{"compound": "cubic Rb3RhH6(110) surface", "space_group": "Fm-3m", "system": "12.2 Å thick layer", "method": "MS0", "IP [eV]": 3.75}